DFT results

K₃BiTe₃ in P2₁3 was studied in r2SCAN+rVV10, where its closest Bi–Te contact distance equals 2.90 angstrom and its closest K–Te contact distance equals 3.46 angstrom. CsFeTi2O6 in C2/c was studied in r2SCAN+U, where its closest Ti–O contact distance equals 1.80 angstrom, its closest Fe–O contact distance equals 1.85 angstrom and its closest Cs–O contact distance equals 2.98 angstrom. HgBi2 in P-3m1 was studied in r2SCAN+rVV10, where its shortest Bi–Bi bond length equals 3.10 angstrom and its closest Hg–Bi contact distance equals 3.22 angstrom. VAl₅ in P6₃22 was studied in r²SCAN, where its shortest Al–Al bond length equals 2.74 angstrom and its closest V–Al contact distance equals 2.74 angstrom. PbMnH₂Cl₈ in C2/m was studied in r2SCAN+U+rVV10, where its closest H–Cl contact distance equals 1.36 angstrom, its closest Mn–Cl contact distance equals 2.27 angstrom and its closest Pb–Cl contact distance equals 2.86 angstrom. Within r²SCAN, K₂AgClF₆ in P1̄ is found to have a closest Cl–F contact distance of 1.88 angstrom, a closest Ag–F contact distance of 1.92 angstrom and a closest K–F contact distance of 2.60 angstrom. Within r²SCAN, Pd₂Cu₈Zn in P1̄ is found to have a shortest Cu–Cu bond length of 2.50 angstrom, a closest Cu–Zn contact distance of 2.56 angstrom and a closest Pd–Cu contact distance of 2.56 angstrom. SrCaTiNbO₆ in F4̄3m was studied in r2SCAN+U, where its closest Ti–O contact distance equals 1.96 angstrom, its closest Nb–O contact distance equals 1.99 angstrom, its closest Ca–O contact distance equals 2.79 angstrom and its closest Sr–O contact distance equals 2.79 angstrom. Ta₂ZnAl in Amm2 was studied in r²SCAN, where its closest Zn–Al contact distance equals 2.49 angstrom, its closest Ta–Zn contact distance equals 2.75 angstrom and its closest Ta–Al contact distance equals 2.77 angstrom. ZnGeAs₂ in R3m was studied in r²SCAN, where its closest Ge–As contact distance equals 2.38 angstrom and its closest Zn–As contact distance equals 2.39 angstrom. Within r²SCAN, Pd₄Cu₄Au₃ in Immm is found to have a closest Pd–Cu contact distance of 2.54 angstrom, a closest Cu–Au contact distance of 2.70 angstrom and a closest Pd–Au contact distance of 2.74 angstrom. Ba₂Zn₄Ga₃Sn in P4̄m2 was studied in r²SCAN, where its closest Zn–Ga contact distance equals 2.63 angstrom, its closest Zn–Sn contact distance equals 2.76 angstrom and its closest Ba–Zn contact distance equals 3.46 angstrom. Within r²SCAN, Ca₃LaIr in C2/m is found to have a closest La–Ir contact distance of 2.58 angstrom and a closest Ca–Ir contact distance of 2.85 angstrom. Within r2SCAN+rVV10, FrGdCdSe₃ in Cmcm is found to have a closest Cd–Se contact distance of 2.60 angstrom, a closest Gd–Se contact distance of 2.92 angstrom and a closest Fr–Se contact distance of 3.67 angstrom. Ba₂PdSe in Cmcm was studied in r2SCAN+rVV10, where its shortest Pd–Pd bond length equals 2.91 angstrom and its closest Ba–Se contact distance equals 3.24 angstrom. Within r2SCAN+rVV10, CsKCa2Sb2 in P4mm is found to have a closest Ca–Sb contact distance of 3.15 angstrom, a closest Cs–Sb contact distance of 3.73 angstrom and a closest K–Sb contact distance of 3.74 angstrom. Within r²SCAN, Mg₅Zr₃ in Cmmm is found to have a shortest Zr–Zr bond length of 3.05 angstrom, a closest Mg–Zr contact distance of 3.12 angstrom and a shortest Mg–Mg bond length of 3.14 angstrom. ScTi₃Co₂ in Pmc2₁ was studied in r²SCAN, where its closest Ti–Co contact distance equals 2.40 angstrom and its closest Sc–Co contact distance equals 2.64 angstrom. Within r2SCAN+rVV10, Li₃BaSr₂BiSb₂ in Amm2 is found to have a closest Li–Sb contact distance of 3.00 angstrom, a closest Li–Bi contact distance of 3.01 angstrom, a closest Sr–Sb contact distance of 3.36 angstrom and a closest Ba–Sb contact distance of 3.46 angstrom. Within r²SCAN, Sr₂Ir₄Ge₃Sb in P4̄m2 is found to have a closest Ir–Ge contact distance of 2.51 angstrom, a closest Ir–Sb contact distance of 2.57 angstrom and a closest Sr–Ge contact distance of 3.32 angstrom. Within r²SCAN, GdNiAl4 in Cmcm is found to have a closest Ni–Al contact distance of 2.29 angstrom, a shortest Al–Al bond length of 2.59 angstrom and a closest Gd–Al contact distance of 3.00 angstrom. Within r2SCAN+rVV10, KLiBaCl₄ in P2₁/m is found to have a closest Li–Cl contact distance of 2.29 angstrom, a closest Ba–Cl contact distance of 3.06 angstrom and a closest K–Cl contact distance of 3.13 angstrom. C₂H₄CuN₈O₂ in P1̄ was studied in r2SCAN+rVV10, where its closest O–H contact distance equals 0.98 angstrom, its shortest N–N bond length equals 1.31 angstrom, its closest C–N contact distance equals 1.33 angstrom and its closest Cu–O contact distance equals 1.95 angstrom. V₁₃Mo₃ in Amm2 was studied in r²SCAN, where its shortest V–V bond length equals 2.56 angstrom and its closest V–Mo contact distance equals 2.59 angstrom. Within r2SCAN+rVV10, C₁₂H₁₁IN₂O in P1̄ is found to have a closest C–H contact distance of 1.08 angstrom, a closest C–O contact distance of 1.23 angstrom, a closest C–N contact distance of 1.32 angstrom, a shortest C–C bond length of 1.37 angstrom and a closest C–I contact distance of 2.10 angstrom. Within r²SCAN, Na₂USiO₆ in P4₂/m is found to have a closest Si–O contact distance of 1.64 angstrom, a closest U–O contact distance of 1.83 angstrom and a closest Na–O contact distance of 2.12 angstrom. CrMnCoSi in F-43m was studied in r²SCAN, where its closest Cr–Mn contact distance equals 2.48 angstrom, its closest Cr–Si contact distance equals 2.48 angstrom and its closest Mn–Co contact distance equals 2.48 angstrom. Within r2SCAN+U+rVV10, Tl₂VI₂Br₄ in Immm is found to have a closest V–Br contact distance of 2.46 angstrom, a closest V–I contact distance of 2.75 angstrom and a closest Tl–Br contact distance of 3.52 angstrom. Within r2SCAN+rVV10, Ni2HfTe3 in P21/m is found to have a closest Ni–Te contact distance of 2.51 angstrom and a closest Ni–Hf contact distance of 2.68 angstrom. Within r²SCAN, BiCm₃Sn₄O₁₄ in R3̄m is found to have a closest Sn–O contact distance of 2.06 angstrom, a minimum Cm–O interatomic distance of 2.29 angstrom and a closest Bi–O contact distance of 2.30 angstrom. Mg3(TeO3)2Br2 in C2/m was studied in r2SCAN+rVV10, where its closest Te–O contact distance equals 1.86 angstrom, its closest Mg–O contact distance equals 1.99 angstrom and its closest Mg–Br contact distance equals 2.67 angstrom. Within r2SCAN+rVV10, LaY₅Sb₆ in C2/m is found to have a closest Y–Sb contact distance of 3.06 angstrom and a closest La–Sb contact distance of 3.18 angstrom.